First-principles data

We ran r²SCAN on C on O's site next to Ga on Si's site in α-quartz SiO2 [P3221] (charge -1, C1 symmetry, atom: the defect's C, with 1 Si and 1 Ga as neighbours) and found that its angle at the carbon atom between its bonds to Si and Ga is 139 deg.